Calculated properties

When the reaction O-H* + Mn(EtCp)2 → O-Mn(EtCp)* + EtCpH (first ligand exchange) on hydroxyl-covered α-Al2O3(0001) surface bearing 15.3 bridging OH groups nm⁻² (periodic surface cell, 1.37 nm²) is calculated with HSE06-D3(BJ)//r2SCAN+rVV10 (remark: not checked against measurements), the energy of desorption of the gaseous product is 0.89 eV.

When the etch step *Ge + *OH + HCl(g) → *Ge-Cl + H2O(g) (HCl turning OH into H2O; once the site has reacted with 1 HCl) on bare (110)-oriented rutile GeO2 surface (supercell cross-section 1.07 nm²) is calculated with RPBE//r2SCAN+rVV10 (remark: not checked against measurements; a better way to the gas may need less; sensitive to the slab's thickness), the desorption energy E_des of the volatile product is 1.16 eV.

When the reaction O-Zr(C5H5)(NMe2)2* + H2O → O-Zr(C5H5)(NMe2)(OH)* + HNMe2 (co-reactant's ligand exchange; following O-H* + ZrCp(NMe2)3 → O-Zr(C5H5)(NMe2)2* + HNMe2; the grafted Zr is bonded to two O of the surface) on hydroxylated (-111) surface of monoclinic HfO2, bearing 2.3 terminal and 2.3 bridging OH groups per square nanometre (periodic surface cell, 1.31 nm²) is calculated with r2SCAN+rVV10 (remark: not checked against measurements; includes a rearrangement after desorption), the energy of desorption of the gaseous product is -0.98 eV.

When the reaction Si-H* + Sb(OEt)3 → Si-Sb(OEt)2* + EtOH (ligand exchange on a hydrogen-ended surface) on Si(100)-(2×1), with one H on each dimer atom (1.18 nm² cell) is calculated with rev-vdW-DF2//r2SCAN+rVV10 (remark: not checked against measurements; includes a rearrangement after desorption), the energy of desorption of the gaseous product is -0.42 eV.

When the etch step (*O)SiF3 + ClF3(g) → *OClF2 + SiF4(g) (ClF3 breaking the last Si-O back bond; once the site has reacted with 2 HF) on a-SiO2 with F at an areal density of 4.1 × 10¹⁴ cm⁻² (Si center with bond distances of 1.56, 1.57 and 1.57 Å to F and 1.60 Å to O before reaction, 1.60 Å bond cleaved, 1.45 nm² simulation cell) is calculated with HSE06-D3(BJ)//r2SCAN+rVV10 (remark: not checked against measurements; a better way to the gas may need less; one patch of a glass that a learned potential made; one site of one small amorphous model; the surface is metastable, as it has a lower form), the desorption energy E_des of the volatile product is 0.38 eV.

We ran rev-vdW-DF2//r2SCAN+rVV10 on the reaction NH3(g) + CH3* → NH2* + CH4(g) (exchange with a surface group; the molecule's H atom bonds to the surface group's C atom, and the rest of the molecule stays on the surface) at a surface Ga atom on otherwise clean GaN(10-10), with one Al atom in the nearest like top site that isn't bonded to the site (a neighbouring N bears H, 1.32 nm² cell) (remark: not checked against measurements; includes a rearrangement after desorption) and found that its energy of desorption of the gaseous product is -0.22 eV.

We ran r2SCAN+rVV10 on the reaction NH2* + H2O2 → OOH* + NH3 (surface group's replacement) on GaN(10-10), with one NH2 on each top Ga and one H on each top N (0.99 nm² cell) (remark: not checked against measurements; includes a rearrangement after desorption) and found that its volatile by-product desorption energy is -0.40 eV.

When the etch step (*N)Si(OH)3 + H2O(g) → *NH + Si(OH)4(g) (H2O breaking the last Si-N back bond, with a neighbouring group of the surface as the proton's relay; once the site has reacted with 2 H2O) on a-Si3N4 (NH2 areal density = 4.3 nm⁻², NH areal density = 4.3 nm⁻²) (Si center with bond distances of 1.63, 1.64 and 1.64 Å to O and 1.71 Å to N before reaction, 1.71 Å bond cleaved, 1.16 nm² simulation cell) is calculated with RPBE//r2SCAN+rVV10 (remark: not checked against measurements; a better way to the gas may need less; its edge-sharing tetrahedra may be unusually reactive; one patch of a glass that a learned potential made; one site of one small amorphous model; the surface is metastable, as it has a lower form), the desorption energy E_des of the volatile product is 0.38 eV.

We ran HSE06-D3(BJ)//r2SCAN+rVV10 on the etch step *OH + *OH → *O + H2O(g) (H2O forming from OH and a neighbouring OH; once the site has reacted with 2 HF) on bare (-111) surface of monoclinic ZrO2 (1.33 nm^2 surface supercell) (remark: not checked against measurements; a better way to the gas may need less) and found that its ΔE_des of the gaseous product is 1.69 eV.

When the etch step *Ru + *Br → RuBr(g) (the Ru is an adatom, and takes Br from the terrace) on Ru(10-10) with 1.1 Br per nm² on its terrace (0.92 nm² cell) is calculated with rev-vdW-DF2//r2SCAN+rVV10 (remark: not checked against measurements; its electronic state is in doubt; r2SCAN+rVV10's magnetism here may be an artefact; the open-shell product is less sure), the ΔE_des of the gaseous product is 6.78 eV.

We ran r2SCAN+rVV10 on the reaction NH2* + H* → NH* + H2(g) (elimination from an adsorbed fragment; the group's H leaves with the other site's H) at two bonded surface atoms (Al-NH2 and N-H) on otherwise adsorbate-free AlN(10-10) surface (periodic surface cell, 1.23 nm²) (remark: not checked against measurements; other bonds change too; the path's product lies well above the lowest; the surface rearranged as it relaxed) and found that its energy of desorption of the gaseous product is 0.13 eV.

When the etch step *YF3 + *O + HF(g) + H2O(g) → *YF3-F + *O-H + H2O(g) (HF splitting its H-F bond over YF3 and O, with H2O as the proton's relay) on fluorinated bixbyite Y2O3(111) (F: 9.3 nm⁻²) (supercell cross-section 1.94 nm²) is calculated with r2SCAN+rVV10 (remark: not checked against measurements; a better way to the gas may need less; the surface has many forms, and lower ones may exist), the desorption energy E_des of the volatile product is 0.88 eV.